Simulation summary

We ran Boltzmann equation in r2SCAN, with Co's mass set to 27 on CoBO₃ [R3̄c] (temperature: 300, mass of: Co, mass: 27.0) and found that its share of the lattice thermal conductivity that is tunnelling between modes at 300 K by the Boltzmann equation in r2SCAN, with one element's mass changed is 0.60 %, its share of the heat-carrying phonons' scattering that is by four-phonon collisions at 300 K by the Boltzmann equation in r2SCAN, with one element's mass changed is 2.7 %, its free path beyond which half of the heat is carried at 300 K by the Boltzmann equation in r2SCAN, with one element's mass changed is 70.2 nm, its lattice thermal conductivity along a at 300 K by the Boltzmann equation in r2SCAN, with one element's mass changed is 80.28 W/(m K), its lattice thermal conductivity along b at 300 K by the Boltzmann equation in r2SCAN, with one element's mass changed is 80.28 W/(m K) and its lattice thermal conductivity along c at 300 K by the Boltzmann equation in r2SCAN, with one element's mass changed is 78.54 W/(m K).

We ran r²SCAN on TiSnF6 [C2] and found that its energy of formation is -3.20 eV/atom.

We ran r²SCAN on Y₂Au₆Cd [Immm] and found that its spin polarisation of the current, negative for the minority spin is 0.00 %, its lowest plasma frequency of any direction is 3.80 eV, its highest plasma frequency of any direction is 5.26 eV, its resistivity times mean free path is 16.6 10⁻¹⁶ Ω m², its resistivity times mean free path, along the best axis is 13.5 10⁻¹⁶ Ω m² and its resistivity times mean free path, along the worst axis is 24.5 10⁻¹⁶ Ω m².

When the (110) K₂Ba₂TeO₆ surface [C2/c] is calculated with r²SCAN, the surface energy is 0.72 J/m2.

We ran r²SCAN on the (211) BeZnSn₂As₄ surface [I4̄] and found that its surface energy is 0.74 J/m2.

When K₂BaBi₂ [R3̄m] is calculated with r2SCAN+rVV10, the shear modulus is 13 GPa and the Young's modulus is 33 GPa.

When Sr₆ZrO₈ [Fm3̄m] is calculated with r²SCAN, the electronic permittivity by r2SCAN is 3.39.

When TiPd₅Hg₂ [I4/mmm] is calculated with r²SCAN, the shear modulus is 49 GPa and the Young's modulus is 133 GPa.

We ran HSE06 on Ca₂TiSnSi₂O₁₀ [P1̄] and found that its energy of formation is -2.88 eV/atom.

When HgVO₃ [P1̄] is calculated with r²SCAN, the net moment is 0.00 μB/atom.

We ran r²SCAN on the (010) HfMnB₄ surface [Cmmm] and found that its work function is 4.52 eV.

We ran HSE06 on cadmium arsenate (Cd₃(AsO₄)₂) [P2₁/c] and found that its calculated band gap is 3.50 eV.

We ran r²SCAN on the (010) surface of Sr2PbTiO6 [P21/c] and found that its surface energy is 1.03 J/m2.

When SbAsSe₃ [C2] is calculated with r2SCAN+rVV10, the shear modulus is 13 GPa and the Young's modulus is 32 GPa.

We ran r2SCAN+rVV10 on K₂Mg₃Te₄ [Cm] and found that its energy of formation is -1.13 eV/atom.

We ran r²SCAN on Sn4Sb [I41/a] and found that its net moment is 0.00 μB/atom.